Formula; Symmetry; System; Theory; Remark; Result
Fr2RbScF6; Fm-3m; zirconium at the scandium position, 1 out of 4; OFR2; doubtful: the moment doesn't fit the electron count, so bands are partly filled on this k-mesh; "net spin moment of the cell 0.865 μB; largest spin moment on one atom 0.545 μB"
Ca6ZnAl; C2/m; neutral calcium vacancy defect (12-fold site), 32 atoms per supercell; DFT-HSE06; -; density of states within about 0.4 eV of the Fermi level 0.659 states/eV per atom